Calculated properties

Pt in place of one Ni atom 3.4 Å below the ferromagnetic Ni(100) surface | rev-vdW-DF2 | z(Pt) − z(top atoms of clean surface): -3.41 Å | distance of Pt from the ideal lattice position: 0.03 Å | shortest Pt–Ni distance: 2.51 Å | Pt Bader charge: -0.53 e | magnetic moment change of the slab: -0.2 Bohr magnetons | largest shift in a host atom's position: 0.09 Å